Compound, Case, Method, Mo-C distance in the transition state (breaking bond) [Å], Magnitude of the transition state's imaginary frequency (rigid slab) [cm-1], Net Bader charge on the adsorbate in the transition state [e], Zero-point correction to the forward barrier [eV]
decomposition of Mo(CO)6* to Mo(CO)5* + CO* on t-MoSi2(112) with Si termination and a precoverage of 4.8 H/nm², simulation cell of 1.65 nm² in the surface plane, rev-vdW-DF2, 2.86, 48, -1.09, -0.04